- Ca4Pd2Au (space group R-3m), neutral Pd vacancy, 28-atom cell, from the pure elements: WC (remark: doubtful: it includes the strain energy of another functional's geometry) defect formation enthalpy ΔH_f 1.79 eV
- lanthanum indium oxide (La9In3O2) (space group P-3m1), In-site Sn (Sn_In) (site 2 of 2), 1 out of 6: r²SCAN ΔE_sub -0.51 eV
- Y2CF2 (space group P-3m1), (11-20) surface, 5.4 Å film: r²SCAN ionization energy 2.92 eV
- Mg2SiGeO6 (space group C2/m): vdW-DF2 V/N 9.3 Å³/atom
- AuAg4Ga intermetallic (space group Amm2), Ga-site Ge (Ge_Ga), 1 out of 6: r²SCAN density of electronic states g(E) within roughly 0.4 eV on either side of the Fermi level 0.265 states/eV per atom
- MgIrGe (space group P-62m), (10-10) surface, 22.8 Å film: MS0 density of electronic states g(E) within roughly 0.2 eV on either side of the Fermi level 0.408 states/eV per atom
- Y4SnC2Bi (11-20) (space group P-6m2), 3.6 Å thick: r2SCAN+D3(BJ)-ATM (remark: doubtful) density of electronic states g(E) within roughly 0.2 eV on either side of the Fermi level 0.084 states/eV per atom
- Mg2Zn3Al2, (010) film, about 10 Å thick (on the ordered crystal's own axes): BEEF-vdW calculated bandgap 0.00 eV
- AgGaSe2O8 (space group C2/m), neutral Ag antisite on the Ga site (Ag_Ga), vs. pure elements, 48 atoms/cell: LDA (remark: doubtful: it includes the strain energy of another functional's geometry) defect formation enthalpy ΔH_f 5.05 eV
- strontium polonide (space group Fm-3m): HSE longitudinal wave speed c_L in a polycrystal 3.019 km s⁻¹, transverse wave speed c_T in a polycrystalline solid 1.760 km s⁻¹, Debye temperature derived from elastic moduli 169.8 K
- Co2AlSi2 (space group P-3m1), Pt substituting for Al, 1 in 6: r²SCAN a-axis length 3.922 Å, length of lattice vector c 4.580 Å, doped-site bond distance d_avg, averaged over the 6 nearest neighbours 2.455 Å, lattice volume change on a per-atom basis 1.383 %
- ordered YAgTe1.5S0.5 (space group Cm): PET-OMat-S (machine-learned potential) shear modulus (VRH average) 21.06 GPa, Young's modulus (Voigt–Reuss–Hill average) 54.55 GPa, Γ-point frequency of the computational cell's topmost phonon branch 247.4 1/cm, ΔH_mix relative to YAgS2 (P-421m) and YAgTe2 (P-421m) 16.59 meV/atom, Poisson's ratio (Voigt–Reuss–Hill average) 0.295, longitudinal wave speed c_L in a polycrystal 3.465 km s⁻¹